Calculated properties

PBE+D3(BJ) run on HfSeTe [P3m1, No. 156], neutral oxygen in an interstitial position (Oᵢ), 27-atom cell finished: average DOS within approximately ±0.4 eV of the Fermi level = 0.184 states/eV per atom
PBE run on AuAg [R-3m, No. 166], cadmium-on-gold substitution (Cd_Au), 6.25% Cd finished: average DOS within approximately ±0.4 eV of the Fermi level = 0.282 states/eV per atom